{"compound": "individual Ir adatom on a one-atom-thick Cu overlayer lattice-matched to its Ir(111) substrate", "method": "transition-state theory on r2SCAN+rVV10", "remark": "not checked against measurements; the added element's arrangement is assumed; the prefactor is assumed, and may be tenfold off", "kex per path, adatom ↔ surface atom (T = 25 °C) [s⁻¹]": 5.1e+08, "kex per path, adatom ↔ surface atom (T = 100 °C) [s⁻¹]": 2.8e+09, "kex per path, adatom ↔ surface atom (T = 250 °C) [s⁻¹]": 1.9e+10, "kex per path, adatom ↔ surface atom (T = 400 °C) [s⁻¹]": 5.5e+10}
{"compound": "single adatom of Ru on Cu(111) with one quarter of its top-layer sites taken by Bi", "method": "transition-state theory on RPBE with r2SCAN+rVV10's prefactor", "remark": "not checked against measurements; the adatom is metastable, as it's lower once it enters or rearranges the surface; functionals disagree on its spin; the added element's arrangement is assumed; the prefactor is assumed, and may be tenfold off", "kex per path, adatom ↔ surface atom (T = 25 °C) [s⁻¹]": 0.094, "kex per path, adatom ↔ surface atom (T = 100 °C) [s⁻¹]": 47, "kex per path, adatom ↔ surface atom (T = 250 °C) [s⁻¹]": 57000, "kex per path, adatom ↔ surface atom (T = 400 °C) [s⁻¹]": 2.9e+06}
{"compound": "single adatom of Ru on Ta(110) with one quarter of its top-layer sites taken by Pd", "method": "transition-state theory on RPBE with r2SCAN+rVV10's prefactor", "remark": "not checked against measurements; the added element's arrangement is assumed; the prefactor is assumed, and may be tenfold off", "kex per path, adatom ↔ surface atom (T = 25 °C) [s⁻¹]": 1.9e-05, "kex per path, adatom ↔ surface atom (T = 100 °C) [s⁻¹]": 0.051, "kex per path, adatom ↔ surface atom (T = 250 °C) [s⁻¹]": 420, "kex per path, adatom ↔ surface atom (T = 400 °C) [s⁻¹]": 63000}
{"compound": "single adatom of W on Ru(0001) with one quarter of its top-layer sites taken by Sn", "method": "transition-state theory on r2SCAN+rVV10 with PBEsol's prefactor", "remark": "not checked against measurements; the slab's magnetism may be an artefact; the added element's arrangement is assumed; the prefactor is assumed, and may be tenfold off", "kex per path, adatom ↔ surface atom (T = 25 °C) [s⁻¹]": 8.1e-22, "kex per path, adatom ↔ surface atom (T = 100 °C) [s⁻¹]": 4.5e-15, "kex per path, adatom ↔ surface atom (T = 250 °C) [s⁻¹]": 2.2e-07, "kex per path, adatom ↔ surface atom (T = 400 °C) [s⁻¹]": 0.0039}
{"compound": "single adatom of W on Mo(110) with one quarter of its top-layer sites taken by In", "method": "transition-state theory on PBEsol with r2SCAN+rVV10's prefactor", "remark": "not checked against measurements; the added element's arrangement is assumed; the prefactor is assumed, and may be tenfold off", "kex per path, adatom ↔ surface atom (T = 25 °C) [s⁻¹]": 2.3e-27, "kex per path, adatom ↔ surface atom (T = 100 °C) [s⁻¹]": 2.1e-19, "kex per path, adatom ↔ surface atom (T = 250 °C) [s⁻¹]": 2.4e-10, "kex per path, adatom ↔ surface atom (T = 400 °C) [s⁻¹]": 2.6e-05}
{"compound": "isolated Mo adatom on Co(10-10)", "method": "transition-state theory on RPBE", "remark": "the same calculation in r2SCAN+rVV10 missed its lab check on barriers; functionals disagree on its spin; the prefactor is assumed, and may be tenfold off", "kex per path, adatom ↔ surface atom (T = 25 °C) [s⁻¹]": 0.0045, "kex per path, adatom ↔ surface atom (T = 100 °C) [s⁻¹]": 4.8, "kex per path, adatom ↔ surface atom (T = 250 °C) [s⁻¹]": 14000, "kex per path, adatom ↔ surface atom (T = 400 °C) [s⁻¹]": 1.1e+06}